First-principles data

| Crystal | Symmetry | Case | Method | Remark | Result |
|---|---|---|---|---|---|
| Ca5Bi3O12 | P-62m, #189 | neutral missing Bi atom (v(Bi)), 40-atom supercell | r²SCAN | - | density of states within about 0.4 eV of the Fermi energy 0.265 states/eV per atom |
| SrAu2Al2 | I4/mmm, #139 | (100) face, 8.6 Å thin film | HSE | doubtful: it includes the strain energy of another functional's geometry | surface energy σ 1.0 J/m^2 |
| Hg3Zn3S4Se2 | Cm | neutral Hg-on-Se antisite (next to 1 Hg and 3 Zn), 36-atom cell, from the pure elements | HSE | doubtful: it includes the strain energy of another functional's geometry | formation enthalpy 3.6 eV |
| alpha-MgCl2 | - | atomically thin sheet, 4 monolayers | PBEsol+D3 | - | orientationally averaged effective hole mass (harmonic average) 6.608 m_0 |